formula & space group & case & method & remark & result \\
\hline
the gas-phase dissociation VCl3(NMe2)⁻ → VCl3 + NMe2⁻ & - & - & ωB97M-V//ωB97X-D3(BJ) & not checked against measurements & dissociation energy at 0 K 5.19 eV \\
reaction Ir(C2H4)2(acac)(g) + 47/4 O2(g) → Ir(s) + 9 CO2(g) + 15/2 H2O(g) & - & acac: acetylacetonate & CCSD(T) with measured sublimation enthalpies & - & reaction enthalpy at 298 K -53.27 eV \\
bare Ru(0001) & - & reaction [C2H3O2]* + AlMe2(OiPr) → Me* + [C2H3O2]AlMe(OiPr)* (AlMe2(OiPr) = isopropoxodimethylaluminium) at a full inhibitor layer of acetic acid (bound by AcOH → C2H3O2* + ½ H2; 7.6 per nm²), less one molecule per cell,, 1.57 nm² cell & optB88-vdW//r2SCAN+rVV10 & not checked against measurements & transition-state energy (relative to the separated reactants) -0.53 eV; activation barrier (from the adsorbed state) 0.41 eV; reaction energy (from the separated reactants to the adsorbed products) -1.81 eV \\
an O vacancy holding two H in amorphous In-Zn oxide (In:Zn = 5:1) & - & mean over sites & HISS & a learned potential made the glass; not checked against measurements & reaction energy per H of filling the vacancy from H2 gas (negative if favourable) (charge +2 when empty and 0 when filled, Fermi level at the conduction band minimum) 0.27 eV; reaction energy per H of filling the vacancy from H2 gas (negative if favourable) (charge 0 when empty and 0 when filled, Fermi level at the conduction band minimum) -0.07 eV \\
Cu$_{9}$S$_{5}$ & R-3m, no. 166 & r2SCAN-relaxed structure & PBEsol + Boltzmann transport with a constant mean free path & not checked against measurements & transverse orbital magnetoresistance Δρ/ρ (averaged over three axes, with field times mean free path at 100 T nm) 3.5 %; transverse orbital magnetoresistance Δρ/ρ (averaged over three axes, with field times mean free path at 1000 T nm) 77 %; longitudinal orbital magnetoresistance Δρ/ρ (averaged over three axes, with field times mean free path at 100 T nm) 2.6 %; longitudinal orbital magnetoresistance Δρ/ρ (averaged over three axes, with field times mean free path at 1000 T nm) 42 % \\
reaction Ir(acac)3(g) + AlI3(g) + 21/2 H2(g) → IrAl(s) + 15/2 C2H4(g) + 3/2 I2(g) + 6 H2O(g) & - & acac: acetylacetonate & rev-vdW-DF2 & this method missed its lab check, putting depositions too far uphill & electronic reaction energy 1.27 eV; reaction free energy with each gas at 1 bar (200 °C) -0.79 eV; reaction free energy with each gas at 1 bar (300 °C) -1.46 eV; reaction free energy with each gas at 1 bar (400 °C) -2.09 eV \\
gas-phase dissociation SiMe3(OEt) → SiMe3 + OEt & - & - & ωB97M-V//ωB97X-D3(BJ) & not checked against measurements; a structure keeps a stray imaginary mode & bond dissociation energy at 0 K 5.06 eV \\
one W atom on free-standing monolayer 1H-WS2 with one W vacancy & - & - & rev-vdW-DF2 on r2SCAN+rVV10 geometries & the same calculation in r2SCAN+rVV10 missed its lab check & binding energy (at its deepest site, against the free atom, positive if bound) 15.32 eV; energy relative to an adatom on the pristine sheet (at its deepest site) -13.69 eV \\
Ga$_{2}$O$_{3}$ with an amorphous structure & - & O atom (bonded to 3 Ga at 1.82 to 1.98 Å), undefected host, quenched structure no. 3 & r2SCAN with semicore states & such values missed their lab check; a learned potential made the glass & quadrupole coupling C_Q of ¹⁷O 5.13 MHz \\
a-TiO$_{2}$ with an OH site density of 4.1 sites/nm² & - & bis(cyclopentadienyl)ruthenium adsorbed, lateral cell area 1.46 nm², under 10 Pa of gas & transition-state theory on rev-vdW-DF2//r2SCAN+rVV10 & not checked against measurements; one patch of a glass that a learned potential made & log10 of the equilibrium fractional coverage by the intact molecule, ignoring reactions (250 °C) -4.4 \\
F interstitial in 2:3:1 (In:Ga:Zn) amorphous In-Ga-Zn oxide & - & E$_{F}$ = E$_{CBM}$, μ = ½E(F$_{2}$) & DD-PBE0 & a learned potential made the glass; not checked against measurements & standard deviation over sites of the formation energy (charge -1) 0.31 eV \\
HfO$_{2}$ in the antipolar Pbca structure with a cation-site Si doping level of 9.38% & - & zero stress, one Hf$_{29}$Si$_{3}$O$_{64}$ special quasirandom structure (SQS) & DFT-LDA & not checked against measurements & shortest edge of the pseudocubic cell 4.921 Å; middle edge of the pseudocubic cell 4.994 Å; longest edge of the pseudocubic cell 5.130 Å \\
a-Ta$_{2}$O$_{5}$ with an OH site density of 4.7 sites/nm² & - & reaction O-H* + Ru(PhEt)(Et-chd) → O-Ru(Et-chd)(PhEt·H)* (Ru(PhEt)(Et-chd) = (1-ethyl-1,4-cyclohexadiene)(ethylbenzene)ruthenium), in-plane cell area 1.27 nm² & r2SCAN+rVV10 & not checked against measurements; one patch of a glass that a learned potential made; the path runs on past a lower product; the slab has a lower form & reaction energy (from the separated reactants to the adsorbed products) -0.95 eV \\
ZrSi2 & Cmcm & 0.2 at.% excess Si & RPBE + transition-state theory with r2SCAN vibrations & the same calculation in r2SCAN missed its lab check on diffusion in compounds; a lower path may exist & Arrhenius activation energy at 300 °C of the net-transport (not tracer) diffusivity of Si (along a) 2.71 eV; log10 of the net-transport (not tracer) diffusivity of Si in cm²/s at 100 °C (along a) -36.1; log10 of the net-transport (not tracer) diffusivity of Si in cm²/s at 300 °C (along a) -23.3; log10 of the net-transport (not tracer) diffusivity of Si in cm²/s at 400 °C (along a) -19.8 \\
diamond cubic Si & - & Au$_{Si}$-N$_{Si}$ pair, charge +1, Cs symmetry, local vibrational mode: the highest of 2 & RPBE at r2SCAN's lattice & - & harmonic wavenumber (64-site cell, one k-point) 623 cm-1 \\
gaseous Mo(NtBu)2H & - & name: bis(tert-butylimido)hydridomolybdenum & ωB97M-V//ωB97X-D3(BJ) & not checked against measurements & vertical ionization energy 7.08 eV; adiabatic ionization energy 6.64 eV \\
gaseous MgCp(SMe) & - & name: (cyclopentadienyl)(methanethiolato)magnesium & binary-encounter-Bethe (BEB) theory on Hartree-Fock orbitals with an ωB97M-V threshold & not checked against measurements & total electron-impact ionization cross section at 70 eV 20.2 Å²; total electron-impact ionization cross section at 100 eV 19.2 Å²; total electron-impact ionization cross section at 200 eV 14.7 Å²; total electron-impact ionization cross section at 500 eV 8.44 Å²; total electron-impact ionization cross section at 1000 eV 5.06 Å² \\
amorphous indium gallium zinc oxide with an atomic ratio of In:Ga:Zn = 1:1:4 & - & Zn atom (bonded to 5 O at 1.94 to 2.46 Å), undefected host, quenched structure no. 4 & r2SCAN with semicore states & such values missed their lab check; a learned potential made the glass & quadrupole coupling C_Q of ⁶⁷Zn -24.1 MHz \\
gas-phase dissociative ionization e⁻ + TeMeCl → TeMe + Cl⁺ + 2 e⁻ & - & - & PBE0-D3(BJ)//ωB97X-D3(BJ) & not checked against measurements & thermochemical threshold energy at 0 K 15.62 eV \\
CaGa$_{2}$ & P6$_{3}$/mmc, no. 194 & r2SCAN-relaxed structure & HSE & - & ballistic conductance per area (across the (0001) plane) 0.0643 ×10¹⁵ S/m²; ballistic conductance per area (across the (10-10) plane) 0.101 ×10¹⁵ S/m²; ballistic conductance per area (across the (11-20) plane) 0.101 ×10¹⁵ S/m²; ballistic conductance per area (across the (10-11) plane) 0.0941 ×10¹⁵ S/m² \\
α-cristobalite SiO2(101) with 4.9 single silanols per nm² & - & C atom (in C2H6O2Si; bonded to 3 H and O; one of 2 alike) of the adsorbed product of the step O-Si(nPr)(OMe)2* + H → O-Si(OMe)2* + C3H8 (earlier: Si(nPr)(OMe)3 binds at O-H and loses OMe as MeOH), coverage 0.61 per nm² & r2SCAN ΔSCF on r2SCAN+rVV10 geometries & not checked against measurements; the product may have lower forms & core-level C 1s binding-energy shift (relative to C bonded to 3 H and O in gaseous Si(nPr)(OMe)3) 0.12 eV; initial-state part of the C 1s shift (relative to C bonded to 3 H and O in gaseous Si(nPr)(OMe)3) 0.75 eV; final-state (screening) part of the C 1s shift (relative to C bonded to 3 H and O in gaseous Si(nPr)(OMe)3) -0.63 eV \\
pair of neutral Ti and Ga atoms in vacuum & - & head-on approach along the lowest potential curve found, at the stated c.m. energy & scalar-relativistic CCSD(T) & not checked against measurements & distance of closest approach (at 1000 eV) 0.525 Å; distance of closest approach (at 3000 eV) 0.3643 Å \\
SnO$_{2}$ & P4$_{2}$/mnm, no. 136 & slip along [10-1] on the (101) plane, cut between adjacent atomic planes with a spacing of 1.03 Å & HSE06 on r2SCAN geometries & not checked against measurements & unstable stacking fault energy (relaxed only along the normal) 3527 mJ/m² \\
CH$_{3}$C(CH$_{2}$)CH$_{2}$ adsorbed on the Al/Ni-terminated NiAl(110) surface & - & - & rev-vdW-DF2 & - & shortest bond from adsorbate C to surface Al 2.21 Å; longest C-C bond length within the adsorbate 1.50 Å \\